Simulation summary

Ir2 Rh1 Sc4(0001) (space group R-3m), 21.9 Å film / r²SCAN / E_vac − E_F 2.83 eV
MgS2 (space group Pa-3), (110) surface, 8.6 Å film / PBEsol+D3 / calculated energy band gap 1.89 eV
LaNiAgSi2 (space group P4/nmm), (100) surface, 4.2 Å film / r2SCAN+rVV10 / E_vac − E_F 3.08 eV
ordered Cd₀.₂₅Zn₀.₆₂₅Hg₀.₁₂₅S₀.₂₅Te₀.₇₅ (space group Amm2) / SevenNet-0 (machine-learned potential) / formation energy -0.49 eV atom⁻¹
Ge1 Mg2 O4 (space group Imma), gallium substituting for germanium (Ga_{Ge}), 1 in 4 / BLYP / total spin magnetic moment of the cell 0.999 μ_B / maximum spin magnetic moment on a single atom 0.139 μ_B
Ag2 Al1 B1 Se4(100) (space group I-4), 14.4 Å film / HSE / calculated minimum direct band gap 1.700 eV
Ag1 In1 Te2(11-20) (space group P3m1), 4.6 Å film / GGA-PBEsol / CBM depth below vacuum 3.71 eV
Br1 Mn1 Sb1 Se2 (space group Pnma) / DFT-LDA (remark: not the ground state) / maximum spin magnetic moment on a single atom 4.532 μ_B
Be1 Hg1 S2(100) (space group Pna2₁), 6.4 Å film / r²SCAN / E_surf 0.33 J/m^2
Sr8Ir4CoPt3 (space group R3m) / GGA-PBEsol / D(E) averaged from about 0.4 eV below to about 0.4 eV above E_F 0.760 states/eV per atom / electron spin polarization in an energy window around E_F -16.63 % / maximum spin magnetic moment on a single atom 1.382 μ_B / alloy formation enthalpy from the R3m parent compounds Sr₂IrPt and Sr₂IrCo -5.387 meV/atom
Cs1 Na2 Sb1 Se4 (space group I-42m), neutral antimony antisite on the sodium site (Sb_{Na}), 32-atom cell, from the pure elements / r²SCAN / ΔE_f 3.43 eV
CeHg3 (space group P63/mmc) / MACE-MPA-0 (machine-learned potential) (remark: without LO-TO splitting) / highest Γ-point phonon frequency 102 cm⁻¹
As2 Ca1 Ni2 Y1 (space group P-3m1), neutral arsenic vacancy (V_{As}), 24-atom cell, from the pure elements / WC (remark: doubtful: it includes the strain energy of another functional's geometry) / ΔE_f 4.27 eV
Mo2 Ta1 W1(010) (space group Imm2), 6.7 Å film / EAM (force field) / E_surf 2.27 J/m^2
Si3 Y1 (space group I4/mmm) / r²SCAN / a-axis lattice constant 7.212 angstrom / cell parameter along the c axis 10.85 angstrom
ordered In₀.₂₅Ga₀.₇₅, (100) surface slab, about 8 Å thick ({110} on the underlying tetragonal axes) / GGA-PBEsol / D(E) averaged from about 0.2 eV below to about 0.2 eV above E_F 0.401 states/eV per atom